| Formula | Symmetry | Case | Method | Result |
|---|---|---|---|---|
| Pt3V4Ti | #65 | - | PBEsol | electronic DOS in a window of about ±0.2 eV centered on the Fermi energy 1.060 states/eV per atom |
| indium monotelluride | #221 | P = 6 GPa | LDA | electronic DOS in a window of about ±0.2 eV centered on the Fermi energy 0.599 states/eV per atom; Fermi velocity averaged over the Fermi surface 8.775 10⁵ m/s |
| CoVNaP2 | #119 | - | PBEsol | electronic DOS in a window of about ±0.2 eV centered on the Fermi energy 0.701 states/eV per atom; spin polarization P close to the Fermi level -19.02 %; maximum atom-resolved spin moment 0.659 μ_B; magnetocrystalline anisotropy K per atom (K > 0 for an easy axis) -0.011 meV/atom; magnetocrystalline anisotropy constant K (K > 0 for an easy axis) -0.117 MJ/m³; orbital moment m_orb of the most strongly magnetic element 0.005 μ_B |
| Co7Ag | Fmm2 | - | PBEsol | electronic DOS in a window of about ±0.2 eV centered on the Fermi energy 0.942 states/eV per atom; spin polarization P close to the Fermi level -66.58 %; maximum atom-resolved spin moment 1.618 μ_B |